Calculated properties

Within r²SCAN, a neutral Se vacancy (site 1 of 2) in Cd5 S8 Se2 Zn5 in Cm (40-atom cell) is found to have an average outward relaxation of the first-neighbor shell around the defect of -0.315 Å and a maximum atomic displacement in the host lattice of 0.699 Å.
Within r²SCAN, a substitutional Pb atom (14-fold site) in delta-Cr (1 in 32) is found to have a lattice parameter a of 4.554 Å, a mean dopant–neighbour distance over the 14 closest atoms of 2.730 Å and a relative change in volume per atom of 3.032 %.
Within GGA-PBEsol, a neutral Ni vacancy (site 2 of 3) in Ni7 V1 in P$\bar{6}$m2 (24-atom cell) is found to have an electronic density of states near the Fermi level (within about 0.4 eV) of 1.537 states/eV per atom.
Within vdW-DF-C09, Pd2 Zr1 in I4/mmm is found to have an electronic density of states near the Fermi level (within about 0.4 eV) of 0.556 states/eV per atom.
Within PBEsol0, a substitutional Zr impurity at the Ru site in Ba2 La1 O6 Ru1 in P$\bar{1}$ (1 in 4) (remark: not the ground state) is found to have a calculated HOMO-LUMO gap of 1.002 eV, a total spin magnetic moment of the cell of 8 μB and a maximum spin magnetic moment on a single atom of 1.843 μB.
Within r²SCAN, the (001) surface of VMo11 in Immm (19.8 Å film) is found to have a specific surface energy of 3.0 J/m2.
Within MACE-MPA-0 (machine-learned potential), Al2 Pt5 Y1 in I4/mmm is found to have a lowest zone-centre optic mode frequency (negative when imaginary) of 64.04 cm-1.
Within DSH, a neutral W interstitial in MnWO4 in Cmcm (36-atom cell) (remark: not the ground state) is found to have a calculated widest gap in the density of states around E$_{F}$ of 2.919 eV, a calculated HOMO-LUMO gap of 2.919 eV, a total spin magnetic moment of the cell of 30 μB and a maximum spin magnetic moment on a single atom of 4.487 μB.
Nb4Mo2SiGe3 in Amm2 was studied in HSE, where its atomic volume equals 16 Å^3/atom.
Within EAM (force field), Al3 Cu3 Ni2 in P$\bar{6}$2m is found to have an atomic volume of 14 Å^3/atom.
Within r²SCAN, neutral interstitial N in Al1 Ga3 N3 P1 in Pm (32-atom cell) is found to have a calculated widest gap in the density of states around E$_{F}$ of 0.352 eV and a calculated HOMO-LUMO gap of 0.000 eV.
Within r²SCAN, the (110) surface of FeNi5 in P4/mmm (5.2 Å film) is found to have a magnetic moment per atom of 1.2 Bohr magnetons per atom.